Calculated properties

r2SCAN+rVV10 run on Ba2La14Al4O5Te2 (I4/mmm) finished: formation enthalpy = -1.60 eV/atom
r2SCAN meta-GGA run on beta-molybdenum diboride(10-14) surface finished: E_vac − EF = 4.76 eV
RPA, on RPBE's structures run on RhHg4(110) surface (Im-3m), sites: 1 (remark: relaxed again to a volume 12% larger than its try's) finished: E_ads^RPA(OH) = 1.10 eV
r2SCAN meta-GGA run on RhTc2O6 (P42/mnm), without spin polarization finished: theoretical density = 6.92 g/cm³, cohesive energy = 5.28 eV/atom, density of states at the Fermi level = 0.546 per eV per atom
r2SCAN meta-GGA run on Rb2Rh4SiAs3 (P-4m2) finished: magnetic moment per atom = 0.00 Bohr magnetons per atom
r2SCAN meta-GGA run on AgNbO2F2 (Cmmm) finished: formation enthalpy = -2.42 eV/atom
r2SCAN meta-GGA run on MnPd5Cd4 (P4/mmm) finished: theoretical density = 10.43 g/cm³, E_compound − E_competing phases = 7 meV per atom, cohesive energy = 3.27 eV/atom, density of states at the Fermi level = 0.24 per eV per atom
r2SCAN+rVV10 run on Cs8BaNi5Te10 (Cm) finished: cell volume per atom = 35.7 Å^3/atom
r2SCAN meta-GGA run on Ru3Cd (P-3m1) finished: formation enthalpy = 0.12 eV/atom
r2SCAN meta-GGA run on Sc2ZrWRu4 (R-3m), (0001) surface finished: specific surface energy = 2.47 J m⁻²
r2SCAN meta-GGA run on YCo4B2C (Cmmm), elements: metals finished: minimum site-exchange energy of two unlike atoms = 1.93 eV
r2SCAN meta-GGA run on CaTi4Sn3O12 (I4mm) finished: theoretical density = 4.95 g/cm³, E_compound − E_competing phases = 62 meV per atom, cohesive energy = 5.95 eV/atom
r2SCAN meta-GGA run on Hf15AsO32 (P1) finished: formation enthalpy = -3.62 eV/atom
r2SCAN meta-GGA run on Hf3Os2Au2 (P4/mmm) (remark: the magnetic order is undecided) finished: maximum local moment m_max = 0.16 Bohr magnetons, saturation magnetic polarisation Js = 0.01 T, magnetic energy difference ΔE = E_other − EFM (lowest-energy other order) = -1 meV per magnetic atom
r2SCAN meta-GGA run on LiTaAl2(100) surface (P4/mmm) finished: specific surface energy = 1.68 J m⁻²
r2SCAN+U run on SrLa15Ni8O24F16 (P1) finished: cell volume per atom = 13.4 Å^3/atom